compound & symmetry & case & functional & remark & WF [eV] \\
\hline
W3MoCr2 & P4/mmm & (101) surface, 11.6 Å film & vdW-DF2 & - & 4.5 \\
Co1 Fe1 Ni1 Pt1 & I-4m2, tetragonal & (100) facet, 3.7 Å slab & HISS & doubtful & 4.4 \\
Ir2 Ta1 Ti1 & P4/mmm, tetragonal & (110) facet, 6.1 Å slab & DFT (r2SCAN) & - & 4.5 \\
Al3 Pd2 Pt1 Zr3 & P-62m, hexagonal & (10-10) facet, 6.0 Å slab & DFT (PBEsol) & - & 3.6 \\
MoNi5 & P-62m & (10-10) surface, 3.8 Å film & r2SCAN+rVV10 & - & 4.9 \\
H2 Pd1 Rb2 & I4/mmm, tetragonal & (100) facet, 10.6 Å slab & hybrid DFT (HSE06) & - & 2.5 \\
Ru1 Ta5 & C2/m, monoclinic & (100) facet, 9.7 Å slab & SCAN+rVV10 & - & 4.1 \\
RuNi2Cu2 & R-3m & (11-20) surface, 5.1 Å film & DFT (r2SCAN) & - & 4.4 \\